Calculated properties

r²SCAN+SOC gives the (001) facet of Ge$_{4}$Ir (Ccce, orthorhombic) (thickness t = 8.5 Å) a density of states within about 0.2 eV of the Fermi energy of 0.450 states/eV per atom.
r2SCAN predicts that the (100) facet of Cu$_{2}$LaP$_{2}$ (I4/mmm, tetragonal) (thickness t = 11.6 Å) has a density of states within about 0.2 eV of the Fermi energy of 0.262 states/eV per atom.
HSE06 gives a (001)-oriented film of Pd$_{8}$PtSn$_{2}$ (roughly 12 angstroms thick, using the ordered phase's crystallographic axes) a density of states within about 0.2 eV of the Fermi energy of 0.304 states/eV per atom.
PBEsol+SOC gives the (100) facet of PSU (P4/nmm, tetragonal) (thickness t = 3.7 Å) a density of states within about 0.2 eV of the Fermi energy of 1.596 states/eV per atom, a largest atomic spin magnetic moment of 2.093 μ_B and a maximum absolute m$_{orb}$ over all atomic sites of 2.251 μ_B.
LDA predicts that the (101) surface of Sr4IrAu (P4/mmm) (4.2 Å film) (remark: doubtful) has a density of states within about 0.2 eV of the Fermi energy of 0.284 states/eV per atom.
r2SCAN gives the (311) facet of ytterbium trialuminide (Pm$\bar{3}$m, cubic) (thickness t = 7.6 Å) (remark: doubtful) a density of states within about 0.2 eV of the Fermi energy of 0.803 states/eV per atom.
r²SCAN+SOC predicts that the (10-10) surface of Y3PtIn5 (P-62m) (6.4 Å film) (remark: doubtful) has a density of states within about 0.2 eV of the Fermi energy of 0.827 states/eV per atom.
r²SCAN+rVV10 gives AgIn$_{5}$Ni$_{2}$Pd$_{2}$ (P3m1, trigonal) a density of states within about 0.2 eV of the Fermi energy of 0.402 states/eV per atom.
optB88-vdW predicts that the (11-20) surface of HfTiN2 (R-3m) (4.6 Å film) has a density of states within about 0.2 eV of the Fermi energy of 0.621 states/eV per atom.
r2SCAN gives the (10-10) surface of La3RhPt2In3 (P-62m) (19.9 Å film) a density of states within about 0.2 eV of the Fermi energy of 0.674 states/eV per atom.
r2SCAN predicts that Ag$_{2}$LaZn$_{2}$ (I4/mmm, tetragonal) has a density of states within about 0.2 eV of the Fermi energy of 0.705 states/eV per atom.
r²SCAN+rVV10 predicts that the (100) facet of SbSe$_{4}$Sn$_{2}$ (Fdd2, orthorhombic) (thickness t = 10.4 Å) has a density of states within about 0.2 eV of the Fermi energy of 0.242 states/eV per atom.
vdW-DF3-opt1 gives the (010) facet of ordered LaP$_{0.2}$As$_{0.8}$ (Immm, orthorhombic) (thickness t = 12.2 Å) a density of states within about 0.2 eV of the Fermi energy of 0.050 states/eV per atom.
BEEF-vdW predicts that the (11$\bar{2}$0) facet of AgNiPt$_{2}$ (R$\bar{3}$m, rhombohedral) (thickness t = 8.2 Å) has a density of states within about 0.2 eV of the Fermi energy of 1.217 states/eV per atom, a spin polarization near E$_{F}$ of -56.31 % and a largest atomic spin magnetic moment of 0.919 μ_B.
PBEsol gives a (100)-oriented film of AuGa$_{2}$InLa (approximately 9 Å in thickness, {100}-oriented with respect to the parent tetragonal axes) a density of states within about 0.2 eV of the Fermi energy of 0.639 states/eV per atom.
mBEEF predicts that the (010) facet of Al$_{2}$MoTi (Imm2, orthorhombic) (thickness t = 10.5 Å) has a density of states within about 0.2 eV of the Fermi energy of 0.666 states/eV per atom.
vdW-DF3-opt2 gives a 2D form of CSe$_{3}$Ta$_{3}$ (R$\bar{3}$, rhombohedral) (2-layer stack) a density of states within about 0.2 eV of the Fermi energy of 0.390 states/eV per atom.
PBEsol gives the (100) facet of CoGe$_{2}$RuSr (I$\bar{4}$m2, tetragonal) (thickness t = 6.2 Å) a density of states within about 0.2 eV of the Fermi energy of 0.823 states/eV per atom.
LDA gives the (110) facet of SeZr$_{3}$ (I$\bar{4}$, tetragonal) (thickness t = 7.8 Å) a density of states within about 0.2 eV of the Fermi energy of 1.072 states/eV per atom.
SOGGA predicts that the (100) facet of B$_{4}$Zr$_{3}$ (Immm, orthorhombic) (thickness t = 8.0 Å) has a density of states within about 0.2 eV of the Fermi energy of 0.496 states/eV per atom.
rMS-RPBEl predicts that the (110) surface of MgYPdAu (F-43m) (4.8 Å film) has a density of states within about 0.2 eV of the Fermi energy of 0.557 states/eV per atom.
HISS predicts that the (100) facet of ordered Hf$_{0.4}$Zr$_{0.6}$C (C2/m, monoclinic) (thickness t = 19.0 Å) has a density of states within about 0.2 eV of the Fermi energy of 0.214 states/eV per atom.
HSE06 gives the (100) facet of CaGa$_{2}$Ni$_{2}$ (I4/mmm, tetragonal) (thickness t = 6.1 Å) a density of states within about 0.2 eV of the Fermi energy of 0.355 states/eV per atom.
HISS+SOC gives the (110) surface of Mg2RhAu (P4/mmm) (13.7 Å film) a density of states within about 0.2 eV of the Fermi energy of 0.248 states/eV per atom.
HSE06 predicts that the (11$\bar{2}$0) facet of AlGeN$_{2}$Ti$_{4}$ (P$\bar{6}$m2, hexagonal) (thickness t = 4.5 Å) has a density of states within about 0.2 eV of the Fermi energy of 0.488 states/eV per atom.
AM05 predicts that the (001) facet of rock-salt zirconium mononitride (Fm$\bar{3}$m, cubic) (thickness t = 9.1 Å) has a density of states within about 0.2 eV of the Fermi energy of 0.393 states/eV per atom.
LDA gives the (0001) facet of Co$_{2}$GaGe$_{2}$ (P$\bar{3}$m1, trigonal) (thickness t = 4.7 Å) a density of states within about 0.2 eV of the Fermi energy of 0.733 states/eV per atom.
r2SCAN gives the (11$\bar{2}$0) facet of Au$_{2}$LaMgZn$_{2}$ (P$\bar{3}$m1, trigonal) (thickness t = 4.5 Å) a density of states within about 0.2 eV of the Fermi energy of 0.727 states/eV per atom.
PBEsol gives the (110) facet of CdMgSSe (P4/mmm, tetragonal) (thickness t = 16.3 Å) a density of states within about 0.2 eV of the Fermi energy of 0.092 states/eV per atom.
WC gives AuInSb (F$\bar{4}$3m, cubic) a density of states within about 0.2 eV of the Fermi energy of 0.560 states/eV per atom, an average Fermi velocity of 8.121 10⁵ m/s, a second-order elastic constant C$_{11}$ of 90.92 GPa, a second-order elastic constant C$_{12}$ of 65.61 GPa and a second-order elastic constant C$_{44}$ of -6.22 GPa.
r2SCAN gives the (10$\bar{1}$0) facet of As$_{2}$In$_{3}$P (P$\bar{3}$m1, trigonal) (thickness t = 6.8 Å) (remark: doubtful) a density of states within about 0.2 eV of the Fermi energy of 0.301 states/eV per atom.
BEEF-vdW gives the (100) facet of Ga$_{2}$LaNiRh (P4/nmm, tetragonal) (thickness t = 8.5 Å) a density of states within about 0.2 eV of the Fermi energy of 0.753 states/eV per atom.